{"compound": "Zr2MoO6", "space_group": "P-1, No. 2", "method": "r²SCAN+U and HSE06", "strongest infrared line [cm-1]": 386, "strongest infrared line's intensity [km/mol]": 2477, "total infrared intensity [km/mol]": 11970, "highest polar longitudinal frequency [cm-1]": 781}
{"compound": "Au3AsS3", "space_group": "R3c, No. 161", "method": "r²SCAN", "strongest infrared line [cm-1]": 327, "strongest infrared line's intensity [km/mol]": 217, "total infrared intensity [km/mol]": 476, "highest polar longitudinal frequency [cm-1]": 371}
{"compound": "BiTa3(PO4)6", "space_group": "R3", "method": "r²SCAN", "strongest infrared line [cm-1]": 911, "strongest infrared line's intensity [km/mol]": 8637, "total infrared intensity [km/mol]": 47801, "highest polar longitudinal frequency [cm-1]": 1260}
{"compound": "HgZnTe2", "space_group": "Cm, No. 8", "method": "r²SCAN+rVV10 and r²SCAN", "strongest infrared line [cm-1]": 170, "strongest infrared line's intensity [km/mol]": 90.5, "total infrared intensity [km/mol]": 584, "highest polar longitudinal frequency [cm-1]": 193}
{"compound": "Li2ZnI4", "space_group": "Pnma, No. 62", "method": "r²SCAN+rVV10 and r²SCAN", "strongest infrared line [cm-1]": 176, "strongest infrared line's intensity [km/mol]": 347, "total infrared intensity [km/mol]": 1756, "highest polar longitudinal frequency [cm-1]": 281}
{"compound": "Cu2ZnSiSeS3", "space_group": "Cm, No. 8", "method": "r²SCAN", "strongest infrared line [cm-1]": 464, "strongest infrared line's intensity [km/mol]": 543, "total infrared intensity [km/mol]": 2116, "highest polar longitudinal frequency [cm-1]": 515}
{"compound": "MgInMoF6", "space_group": "P-31c", "method": "r²SCAN+U and HSE06", "strongest infrared line [cm-1]": 415, "strongest infrared line's intensity [km/mol]": 894, "total infrared intensity [km/mol]": 2507, "highest polar longitudinal frequency [cm-1]": 539}
{"compound": "AgAuF6", "space_group": "P312, No. 149", "method": "r²SCAN", "strongest infrared line [cm-1]": 559, "strongest infrared line's intensity [km/mol]": 538, "total infrared intensity [km/mol]": 1242, "highest polar longitudinal frequency [cm-1]": 595}
{"compound": "InSb3Se6", "space_group": "P2_1/m, No. 11", "method": "r²SCAN+rVV10 and r²SCAN", "strongest infrared line [cm-1]": 76, "strongest infrared line's intensity [km/mol]": 622, "total infrared intensity [km/mol]": 3226, "highest polar longitudinal frequency [cm-1]": 229}
{"compound": "Sr5Bi2Te2S6", "space_group": "P-3m1, No. 164", "method": "r²SCAN+rVV10 and r²SCAN", "strongest infrared line [cm-1]": 191, "strongest infrared line's intensity [km/mol]": 1858, "total infrared intensity [km/mol]": 6692, "highest polar longitudinal frequency [cm-1]": 290}
{"compound": "MnGe(BO3)2", "space_group": "R-3, No. 148", "method": "r²SCAN+U and HSE06", "strongest infrared line [cm-1]": 1245, "strongest infrared line's intensity [km/mol]": 5250, "total infrared intensity [km/mol]": 8562, "highest polar longitudinal frequency [cm-1]": 1419}
{"compound": "titanite-type CaAlTaO5", "method": "r²SCAN", "strongest infrared line [cm-1]": 563, "strongest infrared line's intensity [km/mol]": 1423, "total infrared intensity [km/mol]": 8854, "highest polar longitudinal frequency [cm-1]": 898}
{"compound": "Cd2Mn3O8", "space_group": "C2/m, No. 12", "method": "r²SCAN+U and HSE06", "strongest infrared line [cm-1]": 421, "strongest infrared line's intensity [km/mol]": 2174, "total infrared intensity [km/mol]": 11122, "highest polar longitudinal frequency [cm-1]": 718}
{"compound": "BaSe2", "space_group": "C2/c, No. 15", "method": "r²SCAN+rVV10 and r²SCAN", "strongest infrared line [cm-1]": 121, "strongest infrared line's intensity [km/mol]": 95.9, "total infrared intensity [km/mol]": 273, "highest polar longitudinal frequency [cm-1]": 159}
{"compound": "Ca4DyO(BO3)3", "space_group": "Cm", "method": "r²SCAN", "strongest infrared line [cm-1]": 1258, "strongest infrared line's intensity [km/mol]": 3161, "total infrared intensity [km/mol]": 13289, "highest polar longitudinal frequency [cm-1]": 1365}
{"compound": "Sr2InTiS5", "space_group": "Cmc2_1, No. 36", "method": "r²SCAN and HSE06", "strongest infrared line [cm-1]": 241, "strongest infrared line's intensity [km/mol]": 483, "total infrared intensity [km/mol]": 3624, "highest polar longitudinal frequency [cm-1]": 389}